Computed values

Calculations on the recoil ejection of Cl from the surface of initially bare amorphous InGaZnO4, then with 6.0 HCl per nm² added (individual trajectory of chlorine recoiling perpendicularly outward from 0.59 Å below the slab's highest atom, initial kinetic energy 5.093 eV, 1 Cl–Zn bond to the surface, 0 K, 1.16 nm² cell) with r²SCAN molecular dynamics (remark: a learned potential made the glass) yield an E_⊥(Cl) at t = 10.3 fs of 4.63 eV, an E_⊥(Cl) at t = 20.8 fs of 3.74 eV, an E_⊥(Cl) at t = 32.8 fs of 2.83 eV, an E_⊥(Cl) at t = 46.3 fs of 2.06 eV, an E_⊥(Cl) at t = 62.8 fs of 1.47 eV and an E_⊥(Cl) at t = 80.8 fs of 1.13 eV.
Calculations on the recoil ejection of Cl from the surface of Cl-modified Mo(100) (5.1 Cl nm⁻² added to the bare surface) (0.79 nm² slab at 0 K, outermost Cl with 2 bonds to substrate Mo, launched at 4.962 eV along the outward normal, single run) with r²SCAN molecular dynamics yield an E_⊥(Cl) at t = 10.16 fs of 4.20 eV, an E_⊥(Cl) at t = 22.25 fs of 3.00 eV, an E_⊥(Cl) at t = 36.76 fs of 2.03 eV, an E_⊥(Cl) at t = 51.25 fs of 1.46 eV and an E_⊥(Cl) at t = 71.91 fs of 1.04 eV.
Calculations on the recoil ejection of Cl from the surface of rearranged form of bare monoclinic HfO2(001), then modified (added HCl: 0.9 per nm²) (Cl atom 0.86 Å below the topmost atom, with 2 Cl-Hf bonds to the surface, 6.909 eV recoil along the outward surface normal, 1.06 nm² cell, 0 K, single trajectory) with r²SCAN molecular dynamics (remark: the fragment may still share charge with the slab where its flight was stopped) yield an E_⊥(Cl) at t = 77.71 fs of 1.83 eV and an E_⊥(Cl) at t = 94.21 fs of 1.49 eV.